With DFT (r2SCAN), we obtain for Sc5InGe2 in #140 an Im ε_inter at ħω = 3 eV of 11 and an Im ε_inter at ħω = 5 eV of 8.6.
Calculations on BaCuIn6 in P4/mmm with DFT (r2SCAN) yield an Im ε_inter at ħω = 0.5 eV of 101, an Im ε_inter at ħω = 0.75 eV of 42, an Im ε_inter at ħω = 1 eV of 38, an Im ε_inter at ħω = 1.25 eV of 29, an Im ε_inter at ħω = 1.5 eV of 25 and an Im ε_inter at ħω = 2 eV of 25.
With DFT (r2SCAN), we obtain for Zr2S3 in #163 an Im ε_inter at ħω = 0.5 eV of 17, an Im ε_inter at ħω = 0.75 eV of 19, an Im ε_inter at ħω = 1 eV of 19, an Im ε_inter at ħω = 1.25 eV of 18, an Im ε_inter at ħω = 1.5 eV of 12 and an Im ε_inter at ħω = 2 eV of 3.9.
With DFT (r2SCAN), we obtain for Ca2Zn2Al3 in #12 an Im ε_inter at ħω = 0.5 eV of 74, an Im ε_inter at ħω = 0.75 eV of 41, an Im ε_inter at ħω = 1 eV of 27, an Im ε_inter at ħω = 1.25 eV of 25, an Im ε_inter at ħω = 1.5 eV of 24 and an Im ε_inter at ħω = 2 eV of 23.
Calculations on MgPt7Sb2 in #139 with DFT (r2SCAN) yield an Im ε_inter at ħω = 3 eV of 12 and an Im ε_inter at ħω = 5 eV of 6.6.
Calculations on Mg2BiSe in #166 with DFT (r2SCAN) yield an Im ε_inter at ħω = 3 eV of 3.3 and an Im ε_inter at ħω = 5 eV of 10.
With DFT (r2SCAN), we obtain for La4YS5 in I4/m an Im ε_inter at ħω = 3 eV of 1.9 and an Im ε_inter at ħω = 5 eV of 4.0.
Calculations on Au2Sb in Cmcm with DFT (r2SCAN) yield an Im ε_inter at ħω = 3 eV of 8.2 and an Im ε_inter at ħω = 5 eV of 4.1.
With r²SCAN+rVV10, we obtain for SrCaPdAl in #160 an Im ε_inter at ħω = 3 eV of 2.2 and an Im ε_inter at ħω = 5 eV of 2.9.
With r²SCAN+rVV10, we obtain for La4SnSb2Te in I-4m2 an Im ε_inter at ħω = 0.5 eV of 30, an Im ε_inter at ħω = 0.75 eV of 17, an Im ε_inter at ħω = 1 eV of 12, an Im ε_inter at ħω = 1.25 eV of 11, an Im ε_inter at ħω = 1.5 eV of 10 and an Im ε_inter at ħω = 2 eV of 9.7.
Calculations on Y2FeAlC in #123 with DFT (r2SCAN) yield an Im ε_inter at ħω = 0.5 eV of 30, an Im ε_inter at ħω = 0.75 eV of 23, an Im ε_inter at ħω = 1 eV of 15, an Im ε_inter at ħω = 1.25 eV of 15, an Im ε_inter at ħω = 1.5 eV of 18 and an Im ε_inter at ħω = 2 eV of 22.
With DFT (r2SCAN), we obtain for Ag7Ga3 in #12 an Im ε_inter at ħω = 3 eV of 5.6 and an Im ε_inter at ħω = 5 eV of 3.9.
With DFT (r2SCAN), we obtain for TiTaCrRh in #216 an Im ε_inter at ħω = 0.5 eV of 45, an Im ε_inter at ħω = 0.75 eV of 58, an Im ε_inter at ħω = 1 eV of 44, an Im ε_inter at ħω = 1.25 eV of 54, an Im ε_inter at ħω = 1.5 eV of 36 and an Im ε_inter at ħω = 2 eV of 46.
With DFT (r2SCAN), we obtain for Zr2Pd3Zn in #99 an Im ε_inter at ħω = 3 eV of 15 and an Im ε_inter at ħω = 5 eV of 13.
With DFT (r2SCAN), we obtain for Li2ZrSnSe4 in #10 an Im ε_inter at ħω = 0.5 eV of 0.68, an Im ε_inter at ħω = 0.75 eV of 0.38, an Im ε_inter at ħω = 1 eV of 1.1, an Im ε_inter at ħω = 1.25 eV of 3.7, an Im ε_inter at ħω = 1.5 eV of 9.5 and an Im ε_inter at ħω = 2 eV of 7.3.
With DFT (r2SCAN), we obtain for Ba5Mg4Ag in #123 an Im ε_inter at ħω = 3 eV of 7.6 and an Im ε_inter at ħω = 5 eV of 2.7.